DFT results

La₂ZnSi in #38 / r²SCAN / formation energy: -0.6 eV/atom
NbVMoO₈ in #8 / r²SCAN (remark: doubtful: two programs disagree under PBEsol) / lattice constant c: 4.041 Å
AgBa₂Br₅ in #15, same cell size and shape as AgPb₂Br₅ / r²SCAN / calculated smallest direct gap: 2.867 eV
Ba₂CuZn in #160 / rev-vdW-DF2 / volume: 36 Å³/atom